Computed values

We ran r²SCAN on monoclinic Ta2LaO5N (Pc, no. 7) and found that its m_e* (DOS) is 1.7 m_e, its effective density of states in the conduction band at room temperature is 5.6e+19 cm^-3, its energy difference between the first and second conduction bands is 0.15 eV, its hole effective mass is 2.9 m_e, its density-of-states mass m_d* for holes is 3.1 m_e and its effective DOS N_v (T = 300 K) is 1.4e+20 cm^-3.

We ran r²SCAN on tetragonal ZnFe5Nb4 (P4/mmm, no. 123) and found that its principal EFG component V_zz at the Zn site is -1.75 ×10²¹ V/m², its asymmetry parameter η of the Zn EFG tensor is 0.00, its abs(C_Q) for Zn is 5.15 MHz and its Zn NQR frequency ν_NQR (highest line) is 1.54 MHz.

When monoclinic C10H11N3O2S (Cc, no. 9) is calculated with r2SCAN+rVV10, the formation energy per atom is -0.17 eV per atom.

We ran r2SCAN+rVV10 shifted to the HSE06 gap on monoclinic In2Se3 (indium sesquiselenide) (C2/m, no. 12) and found that its calculated E_onset − E_g is 0.18 eV, its energy at which direct absorption first reaches 10 per micrometre is 2.12 eV, its α_dir(589 nm) is 9.3 per μm and its limiting efficiency of a 0.5-micrometre-thick solar cell based on the direct absorption spectrum is 23.4 %.

We ran r2SCAN+U+rVV10 on triclinic C10H20MnO12 (P-1, no. 2) and found that its electron effective mass is 2.40 m_e.

When triclinic C28H26FeN4O18 (P-1, no. 2) is calculated with r2SCAN+rVV10, the intraband plasma frequency is 0.38 eV, the root mean square (RMS) electron velocity on the Fermi surface is 0.56 ×10⁵ m/s, the ρ·λ is 339 ×10⁻¹⁶ Ω m², the lowest free-carrier plasma energy is 0.06 eV, the largest principal plasma frequency is 0.65 eV and the resistivity–mean free path product along the best axis is 127 ×10⁻¹⁶ Ω m².

When cubic Al2IrRh (Fm-3m, no. 225) is calculated with r²SCAN, the nearest-neighbour bond length d(Ir–Al) is 2.59 angstrom and the nearest-neighbour bond length d(Rh–Al) is 2.59 angstrom.

We ran r2SCAN+SOC on tetragonal Ru5V4Sc (P4/mmm, no. 123) and found that its MCA constant is -0.059 MJ/m³ and its magnetocrystalline anisotropy energy is -0.013 meV per magnetic atom.

When tetragonal Al2InY5 (I4/mcm, no. 140) is calculated with r²SCAN, the electronic DOS at the Fermi energy is 0.58 per eV per atom.

When monoclinic KC2O2N7 (P2_1/c, no. 14) is calculated with r²SCAN, the formation energy per atom is 0.02 eV per atom.

When Eu-151 Moessbauer spectrometry of hexagonal CuEuAs (P6_3/mmc, no. 194) is calculated with r²SCAN, the isomer shift (IS) at the Eu site relative to EuF3 is -9.7 mm/s, the Eu quadrupole interaction eQV_zz is -3.59 mm/s, the principal EFG component V_zz at the Eu site is -2.86 ×10²¹ V/m² and the asymmetry parameter η of the Eu EFG tensor is 0.00.

We ran HSE06 on Cs3Hg2MnCl9 (R-3m) and found that its calculated minimum direct band gap is 2.31 eV and its calculated E_g (with SOC) is 2.22 eV.

When Ba2CeNpO6 (Fm-3m) is calculated with r2SCAN+U, the Np magnetic moment is 2.56 μ_B.

We ran r²SCAN on Ti4IrAl (C2/m) and found that its ρλ along the worst axis is 27.3 ×10⁻¹⁶ Ω m².

We ran r2SCAN+rVV10 shifted to the HSE06 gap on triclinic C14H28N12O10 (P-1, no. 2) and found that its refractive index at 589 nm in a direction 37° from the b axis is 1.48, its refractive index (589 nm, 37° from c) is 1.81 and its 589 nm refractive index along an indicatrix axis inclined at 53° to a is 1.84.

When orthorhombic CoSn2 (cobalt distannide) (Cmce, no. 64) is calculated with r²SCAN, the electron occupation of the 3d subshell per cobalt atom is 8.1, the occupied Co 3d band centre relative to E_F is -1.49 eV, the electron occupation of the 5s subshell per tin atom is 1.4, the occupied Sn 5s band centre relative to E_F is -7.53 eV, the electron occupation of the 5p subshell per tin atom is 2.6 and the occupied Sn 5p band centre relative to E_F is -3.73 eV.